Calculated properties

Na2TiWN4 (space group I-4) by PBEsol+DMFT => largest lasting magnetic moment of any d shell in the paramagnetic regime 0.000 μ_B, maximum instantaneous local moment of a d shell 1.338 μ_B
TiTa2Mo (space group P4/mmm) by RPA@r2SCAN => total-energy difference E − E(ordered Fm-3m) -2.994 meV atom⁻¹
Rb2CuBr7 (space group I4/mmm) by MS-PBEl (remark: doubtful) => orientationally averaged effective hole mass (harmonic average) 6.239 m₀
Ba2Co3P3 (space group Immm) by PBEsol+DMFT => largest lasting magnetic moment of any d shell in the paramagnetic regime 1.188 μ_B, maximum instantaneous local moment of a d shell 1.580 μ_B, m*/m_band 3.607